- AgCNO (Cmcm, orthorhombic), substitutional Cr on the Ag site, x_Cr = 25%: rVV10 (remark: doubtful: the moment doesn't fit the electron count, so bands are partly filled on this k-mesh) total spin magnetic moment of the cell 3.959 μ_B, largest atomic spin magnetic moment 3.156 μ_B
- Ag4Ba2Bi3Sb (C222, orthorhombic): GGA-PBEsol density of states within about 0.4 eV of the Fermi energy 0.360 states/eV per atom